Computed values

Task: estimate the r²SCAN+rVV10 result for Rb₂NaUSe₄ (P2/m, no. 10).
Answer: 4p-projected electron count per Rb site in the occupied bands 6.0, band center ε_4p − E_VBM of occupied Rb states -10.63 eV, 6d-projected electron count per U site in the occupied bands 2.6, 5f-projected electron count per U site in the occupied bands 2.8, band center ε_5f − E_VBM of occupied U states -0.67 eV and 4p-projected electron count per Se site in the occupied bands 4.7

Q: What does r²SCAN+rVV10 give for Na₂TlNbSe₄ (Fmm2, no. 42)?
A: The E_above_hull is 17 meV atom⁻¹, the cohesive energy Ec is 3.75 eV per atom, the D_calc is 5.07 g/cc and the formation energy E_f calculated with spin–orbit coupling (SOC) is -0.962 eV per atom.

Task: estimate the r2SCAN meta-GGA result for MnCoB₂ (Amm2, no. 38).
Answer: electronic DOS at the Fermi energy 0.40 per eV per atom

Task: estimate the HSE06 hybrid DFT result for C7H10NO5P (P-1).
Answer: theoretical min. direct gap 4.67 eV and theoretical band gap with SOC 4.49 eV

Q: What does r2SCAN meta-GGA give for NaGd₂OsO₆ (P2₁/c, no. 14)?
A: The E_above_hull is 0.0 meV atom⁻¹, the cohesive energy Ec is 6.04 eV per atom, the D_calc is 8.28 g/cc and the formation energy E_f calculated with spin–orbit coupling (SOC) is -2.611 eV per atom.

Task: estimate the r²SCAN+rVV10 shifted to the HSE06 gap result for BaTbAgTe₃ (Cmcm, no. 63).
Answer: refractive index along the a axis at 589 nm 3.21, refractive index at 589 nm for light polarized along b 3.20 and RI at 589 nm (along c) 3.22

Q: What does r2SCAN meta-GGA give for AmSi₂O₂N₂ (P1, no. 1)?
A: The Js is 0.90 T.

Task: estimate the r²SCAN+rVV10 result for Rb3Na3CaBr8 (R-3m).
Answer: CBM effective mass 0.39 mₑ

Task: estimate the r2SCAN meta-GGA result for Fe (P6₃/mmc, no. 194).
Answer: imaginary dielectric function ε2 (interband only) at 3 eV 15 and imaginary dielectric function ε2 (interband only) at 5 eV 5.1

Q: What does r2SCAN meta-GGA give for Fe₅Co₂ (I4/mmm, no. 139)?
A: The imaginary dielectric function ε2 (interband only) at 3 eV is 18 and the imaginary dielectric function ε2 (interband only) at 5 eV is 5.2.

Task: estimate the r2SCAN meta-GGA result for AlH₃ (Pnnm, no. 58).
Answer: average partial charge on aluminum by Bader partitioning 2.37 e and average partial charge on hydrogen by Bader partitioning -0.79 e

Q: What does r2SCAN meta-GGA give for YTiP (P4/nmm, no. 129)?
A: The unscreened Drude ħω_p is 3.42 eV, the lowest principal unscreened plasma frequency is 2.22 eV, the energy of the lowest-lying plasmon is 17.11 eV, the solar absorptance of an opaque sample is 52 %, the visible light transmission (VLT) through a 10 nm film is 35 % and the energy width ΔE of the hyperbolic window is 0.00 eV.

Task: estimate the r2SCAN meta-GGA result for Rb₂Cu₂PuS₄ (C2/m, no. 12).
Answer: average partial charge on rubidium by Bader partitioning 0.81 e, average partial charge on copper by Bader partitioning 0.49 e, average partial charge on plutonium by Bader partitioning 1.89 e and average partial charge on sulfur by Bader partitioning -1.12 e

Q: What does r2SCAN meta-GGA give for KBeH₃ (P2₁/c, no. 14)?
A: The E_above_hull is 0.0 meV atom⁻¹, the cohesive energy Ec is 2.65 eV per atom and the D_calc is 1.26 g/cc.

Q: What does r2SCAN meta-GGA give for La2PdSi3 (Fmmm)?
A: The volume per atom is 22.1 A^3/atom.

Task: estimate the r²SCAN+rVV10 result for Rb₃AsCl₆ (P2₁/c, no. 14).
Answer: theoretical VBM–CBM gap 3.80 eV